1. Hf2Tl3C(0001) surface (P-3m1, #164), different surface termination: r2SCAN+rVV10 E_surf 0.56 J/m2
2. Cs2Cu(SH)S(100) surface (C2/m, #12): r2SCAN+rVV10 E_surf 0.15 J/m2
3. BaPbP (P4/nmm), (001) surface: r²SCAN E_surf 0.36 J/m2
4. TlPb2F7(100) surface (C2/m, #12): r2SCAN+rVV10 E_surf 0.51 J/m2
5. BaPd2(11-21) surface (P6/mmm, #191): PBE E_surf 0.75 J/m2
6. SrS2(100) surface (I4/mcm, #140): r2SCAN+rVV10 E_surf 0.78 J/m2
7. CsAuGa2Al4(001) surface (P4/mmm, #123), different surface termination: r2SCAN+rVV10 E_surf 0.70 J/m2
8. RbSi3P3(010) surface (Cmc21, #36): r2SCAN+rVV10 E_surf 0.46 J/m2
9. RbNi2Se2 (I4/mmm), (001) surface, another cut: PBE E_surf 0.48 J/m2
10. Hf3Nb2B6 (Cmmm), (010) surface: r²SCAN E_surf 2.74 J/m2
11. NbIrGe(101) surface (Pnma, #62): r²SCAN E_surf 2.18 J/m2
12. PaN (Fm-3m), (100) surface: PBE E_surf 1.74 J/m2
13. CoIrCl6(110) surface (F222, #22), nonmagnetic calculation: r2SCAN+rVV10 E_surf 0.46 J/m2
14. HfBe2(0001) surface (P6/mmm, #191): r²SCAN E_surf 2.49 J/m2
15. Ba2ThC6 (C2/m), (112) surface: r2SCAN+rVV10 E_surf 0.61 J/m2
16. Sc2Ni2Pb(111) surface (Cmmm, #65), nonmagnetic calculation: r²SCAN E_surf 1.20 J/m2
17. MoGe2 (Pnma), (102) surface: r²SCAN E_surf 1.62 J/m2
18. NbAu2 (P6/mmm), (11-20) surface: r²SCAN E_surf 1.90 J/m2
19. rock-salt SnAs(110) surface: r²SCAN E_surf 0.51 J/m2
20. SrLu11Ir12(130) surface (Cmmm, #65): r²SCAN E_surf 1.90 J/m2
21. CsLa2Th2Ni4(010) surface (Immm, #71), nonmagnetic calculation: r2SCAN+rVV10 E_surf 0.07 J/m2
22. NaTi3P4 (R-3m), (0001) surface: r²SCAN E_surf 0.74 J/m2
23. KYNi4As4 (P4/mmm), (001) surface, another cut, no spin: r²SCAN E_surf 0.56 J/m2
24. BaPd2Si(101) surface (Pnma, #62): r²SCAN E_surf 0.55 J/m2
25. Cr3Si-type Mo3Be(211) surface: r²SCAN E_surf 2.90 J/m2
26. NiCuH(101) surface (P4/mmm, #123), nonmagnetic calculation: r2SCAN+rVV10 E_surf 1.79 J/m2
27. Th2CoSi3(110) surface (Imm2, #44), nonmagnetic calculation: r2SCAN+rVV10 E_surf 1.71 J/m2
28. Nb2Sn5(001) surface (F222, #22): r2SCAN+rVV10 E_surf 0.41 J/m2
29. Mg2Au (Pnma), (100) surface: r²SCAN E_surf 0.94 J/m2
30. PdP2(111) surface (C2/c, #15): r²SCAN E_surf 1.31 J/m2
31. Ir2AlB2(101) surface (I4/mmm, #139): PBE E_surf 1.67 J/m2
32. TlS (Fm-3m), (111) surface, another cut: PBE E_surf 0.15 J/m2